silyl-transfer reaction CrO2Cl2 + Si2H6 → CrO2(SiH3)Cl + SiH3Cl in the gas phase / ωB97X-D3(BJ) / first reactant's reacting Cr–Cl bond length: 2.11 Å / Mayer bond order (MBO) of the reactive Cr–Cl bond in the first reactant: 1.05 / Cr partial charge in the first reactant (Hirshfeld scheme): 0.70 e / second-reactant Si-Si bond length for the bond that reacts: 2.33 Å / second-reactant Si–Si Mayer bond order for the bond that reacts: 0.95 / Hirshfeld charge of the reacting Si atom in the second reactant: 0.2 e
the gas-phase reaction Al(CH3CH(CH2)CH3)F2 → AlF2 + CH3CH(CH2)CH3 / a collision-limit estimate on CCSD(T)//PBE0-D3(BJ) with Lindemann falloff (remark: not checked against measurements) / log10 of the upper-bound rate coefficient in s⁻¹ (300 °C, 100 Pa N2 buffer gas): -11.1
a-SiO2 surface, OH coverage 4.1 nm⁻², reaction O-H* + O-SiCl3* → (O)2SiCl2* + HCl (later ligand exchange; following O-H* + SiCl4 → O-SiCl3* + HCl; the grafted Si is bonded to one O of the surface), 1.45 nm² supercell / transition-state theory on ωB97M-V//r2SCAN+rVV10 with a CCSD(T) cluster correction (remark: r2SCAN+rVV10 missed its lab check on barriers; one patch of a glass that a learned potential made) / lg(k/s⁻¹) at 100 °C: -5.1 / lg(k/s⁻¹) at 200 °C: -1.6 / lg(k/s⁻¹) at 300 °C: 0.6 / lg(k/s⁻¹) at 400 °C: 2.1
Chevrel Mo6LiS8, r²SCAN geometry / HSE06 + Boltzmann transport with a constant relaxation time (remark: the same calculation in r2SCAN missed its lab check on Hall coefficients for a constant mean free path) / low-field ordinary Hall constant at 295 K for a field applied along the a direction (positive if hole-like): 3.30 ×10⁻¹⁰ m³/C / ordinary Hall coefficient R0 in the low-field limit (T = 295 K, H ∥ c, negative for electrons): 4.11 ×10⁻¹⁰ m³/C / ordinary Hall effect (OHE) coefficient averaged over orientations at 295 K (weak field, negative for electrons): 3.57 ×10⁻¹⁰ m³/C
amorphous Ga2O3, Ga atom (bonded to 5 O; 3.89 Å from the defect) at an O vacancy holding one H (charge +1; as H on metal; the missing O was bonded to 3 Ga; nearest metals Ga at 1.8 Å, Ga at 1.8 Å, Ga at 2.6 Å, Ga at 3.1 Å and Ga at 3.4 Å) / HSE06 on r2SCAN geometries (remark: such values missed their lab check; a learned potential made the glass) / ⁷¹Ga QCC (C_Q): 11.0 MHz
gas-phase reaction W(CO)5(PH3) → W(CO)5 + PH3 / r2SCAN-D4//PBE0-D3(BJ) (remark: this method missed its lab check) / bond strength as the dissociation enthalpy at T = 298 K: 159.3 kJ mol⁻¹
single gas-phase pair of neutral Li and In atoms, lowest state found, E(AB) − E(A) − E(B) / scalar-relativistic LDA (remark: not checked against measurements) / pair potential V(r) at r = 1.4 Å: 6.620 eV / pair potential V(r) at r = 1.5 Å: 4.503 eV / pair potential V(r) at r = 1.6 Å: 3.001 eV / pair potential V(r) at r = 1.8 Å: 1.166 eV / pair potential V(r) at r = 2 Å: 0.175 eV / pair potential V(r) at r = 2.2 Å: -0.506 eV
nitrogen incorporated in place of oxygen in the amorphous InGaZnO4 network, first shell of the O site before the defect is introduced: Ga at 1.83 Å, In at 2.11, 2.18 and 2.27 Å / DFT-HSE06 (remark: a learned potential made the glass; not checked against measurements, and a related check on crystals missed; a single hole may be bound too weakly; one site in one model) / (1+/0) defect level below the bottom of the conduction band: 0.60 eV / (0/1-) defect level below the bottom of the conduction band: 1.22 eV / (1+/0) defect level above the top of the valence band: 1.88 eV / (0/1-) defect level above the top of the valence band: 1.26 eV
SF4 adsorbed on the hydroxylated monoclinic ZrO2 (-111) surface (4.5 bridging OH/nm²), coverage 0.75 per nm², reacted: split into SF3 (on O and Zr) and F (on Zr), 1 S-F bond opened / ωB97M-V//r2SCAN+rVV10 (remark: not checked against measurements; other products may be lower) / reactive adsorption energy from the gas (negative if exothermic): -1.41 eV
tungsten (Im-3m), random substitution of tungsten by aluminum, concentration of 6.0 per 100 host sites / DFT-PBEsol / theoretical density: 18.7 g/cm3 / relative volume difference from the pristine crystal with the same number of sites (uncertain by 0.5 percentage points or more): -0.5 %
Cl_Se point defect in suspended monolayer GaSe / DFT-HSE06 (remark: not checked against measurements) / E_f(q = 0), Cl2 gas and solid Se references: 1.12 eV
the aqueous equilibrium [VOF2(OH)(H2O)2] + HF ⇌ [VOF3(H2O)2] + H2O / ωB97M-V/SMD//B3LYP-D4 with no outer waters (remark: not checked against measurements, and ωB97M-V/SMD's mean absolute error on binding constants is 8.1 log units) / decimal logarithm of the equilibrium constant K at 25 °C: 4.2 / standard Gibbs free energy of reaction at 25 °C: -23.9 kJ mol⁻¹
4H-silicon carbide (P6_3mc), V_{C}–V_{C}, kk configuration on C sites, total magnetic moment 1 μ_B for q = -1 and 0 μ_B for q = -2 / DD-r2SCAN (remark: such values missed their lab check) / relaxation energy in charge state -1, from the equilibrium geometry of charge state -2: 0.48 eV / Huang–Rhys factor S for relaxation in charge state -1 from the geometry of charge state -2: 15 / effective phonon energy ħΩ in charge state -1, along the -1/-2 configuration coordinate: 27 meV / relaxation energy in charge state -2, from the equilibrium geometry of charge state -1: 0.42 eV / Huang–Rhys factor S for relaxation in charge state -2 from the geometry of charge state -1: 10 / effective phonon energy ħΩ in charge state -2, along the -1/-2 configuration coordinate: 34 meV
gas-phase dissociative ionization e⁻ + Ru(PMe3) → Ru⁺ + PMe3 + 2 e⁻ / B2GP-PLYP-D3(BJ)//ωB97X-D3(BJ) (remark: not checked against measurements; spin-contaminated; an atom's spin-orbit lowering may be too small) / thermochemical onset at 0 K: 8.77 eV
amorphous In-Ga-Zn oxide (In:Ga:Zn = 1:3:2), Ga atom (with a share of the trapped electrons; neighbours O at 1.92, 1.93 and 2.01 Å; nearest metal Zn at 2.44 Å; 1.61 Å from the defect) at an O vacancy (charge 0; the missing O was bonded to 1 Ga and 3 Zn; nearest metals Zn at 1.4 Å, Ga at 1.6 Å, Zn at 2.0 Å, Zn at 2.0 Å and Ga at 3.1 Å) / DFT-r2SCAN (remark: a learned potential made the glass) / additional s electron count in the atom's sphere compared with its defect-free value: 0.12
diamond-structure Ge (Fd-3m) in which Bi replaces 1.56% of the atoms (N_Bi = 6.8×10²⁰ cm⁻³), periodically repeated neutral dopants, lattice constants fixed at the undoped r2SCAN values, no SOC, L-point conduction band edge / TASK on r2SCAN geometries (remark: the same calculation in HSE06 missed its lab check; the sampled k-points may miss some valleys) / optical bandgap increase of the undoped host with as many excess electrons in a homogeneous neutralizing background: 0.530 eV / optical mass m_opt with the donors replaced by host atoms and jellium at the same free-electron count: 0.166 m_0 / unscreened ħω_p (undoped host, same electron count, jellium background): 2.38 eV
silicon-I, C_{i}–F_{i}, charge 0, Cs symmetry, atom: the defect's F, with 1 Si as neighbours / DFT-r2SCAN / largest principal self-force constant with all other atoms frozen: 24.4 eV/Å² / self-force constant along the middle principal axis with the rest of the lattice frozen: 5.16 eV/Å² / self-force constant along the softest principal axis with the rest of the lattice frozen: 3.90 eV/Å²
HfZrO4 (Pc), P migration by the interstitial mechanism, an ordered alloy, path: the lowest for long-range travel along one line, charge -1 / DFT-HSE06 (remark: a rival form or path lies close; not checked against measurements) / ΔVm (> 0 if the migration barrier rises under compression): 2.7 Å³ / rate of change of the diffusion barrier with equibiaxial tensile strain in the (001) plane: -81 meV/% / strain derivative of the migration barrier for uniaxial stress along [100] (tensile strain positive): -46 meV/%
single gas-phase pair of neutral Cl and Y atoms, lowest state found, E(AB) − E(A) − E(B) / scalar-relativistic LDA (remark: not checked against measurements) / pair potential V(r) at r = 0.5 Å: 1241.7 eV / pair potential V(r) at r = 0.6 Å: 710.0 eV / pair potential V(r) at r = 0.7 Å: 442.3 eV / pair potential V(r) at r = 0.8 Å: 287.9 eV / pair potential V(r) at r = 0.9 Å: 188.5 eV / pair potential V(r) at r = 1 Å: 122.9 eV
the reaction MoCp2* + O* → Mo(cyclo[CCHCHCHCH])(Cp)* + OH* on Mo(110) / harmonic transition-state theory on r2SCAN+rVV10//rev-vdW-DF2 (remark: the same calculation in rev-vdW-DF2 missed its lab check on barriers) / log10 of the forward rate coefficient in s⁻¹ per surface site at 200 °C, for unit coverages of the reactants: -2.5 / log10 of the forward rate coefficient in s⁻¹ per surface site at 300 °C, for unit coverages of the reactants: 0.2 / log10 of the forward rate coefficient in s⁻¹ per surface site at 400 °C, for unit coverages of the reactants: 2.1 / log10 of the site-normalized backward rate constant in s⁻¹ at unit coverages, 300 °C: 4.5
pristine (111) facet of Cu, ordered monolayer of the phosphonic acid C12H24F3O3P (R-PO(OH)2 → RPO3H* + ½ H2, R = 12,12,12-trifluorododecyl), packing density 3.64 molecules/nm², 1 per supercell / rev-vdW-DF2 / number of tail bonds in the gauche conformation: 0 per cell / average number of molecule–surface bonds: 3 per molecule / average O(molecule)–Cu(surface) bond distance: 2.16 Å
H-covered Ge(110), reaction SiCl2(g) + H* → SiHCl2* (insertion in a surface bond) at a surface Ge atom, 1.36 nm² cell / transition-state theory on RPBE//r2SCAN+rVV10 (remark: not checked against measurements) / common logarithm of the barrier-crossing frequency per free site, in s⁻¹, from the gas at 1 Torr and 300 °C: -5.2 / common logarithm of the barrier-crossing frequency per free site, in s⁻¹, from the gas at 1 Torr and 400 °C: -4.2 / common logarithm of the barrier-crossing frequency per free site, in s⁻¹, from the gas at 1 Torr and 500 °C: -3.4
gas-phase reaction SiH3N(C(CH3)(NCH3))(CH3) → HMe-amd + SiH2, HMe-amd: N,N'-dimethylacetamidine / ωB97M(2)//PBE0-D3(BJ) (remark: not checked against measurements) / ΔHr(T = 298 K): 275.7 kJ mol⁻¹
a-In–Ga–Zn–O with cation ratio In:Ga:Zn = 1:1:2, O atom (bonded to 2 In and 1 Zn; 3.27 Å from the defect) at an O vacancy (charge 0; the missing O was bonded to 1 In, 1 Ga and 2 Zn; nearest metals Zn at 1.6 Å, Zn at 1.7 Å, In at 2.1 Å, Ga at 2.9 Å and Ga at 3.7 Å) / DFT-r2SCAN (remark: not checked against measurements; a learned potential made the glass; includes a lasting rearrangement of the glass; with the core hole its sign may differ) / initial-state contribution to the O 1s binding energy shift from the average over O atoms in the defect-free film: -0.22 eV / change in the atom's initial-state O 1s binding energy on introducing the defect: 0.18 eV